First-principles data

Calculations on the reaction C3H4F3S* → C3H3F3 + SH* at a full inhibitor layer of CF3C2H4SH (bound by CF3C2H4SH → C3H4SF3* + ½ H2; 6.1 per nm²) on clean (110) facet of W (1.48 nm² supercell) with r2SCAN+rVV10 (remark: this method missed its lab check on layers' densities and losses; a lower path may exist; from a constrained structure, not a true saddle; the products lie above the transition state; the saddle may be that of another motion) yield an energy barrier of 1.14 eV.